Calculated properties

According to HSE06+D3(BJ), S_O near the a-HfO2/monolayer MoS2 interface (d = 1.2 Å from interface 1 into a-HfO2, local coordination 3 × Hf) (remark: one site in one model; includes a wider rearrangement of the stack; not converged with the cell's size; this method missed its lab check; includes rebonding) has a vertical +5→+4 CTL above the VBM of 1L MoS2 of 1.12 eV, an E_rel (q: +5 → +4, after the vertical transition) of 0.78 eV and a configuration coordinate displacement ΔQ for the +5/+4 transition of 7.9 amu^½ Å.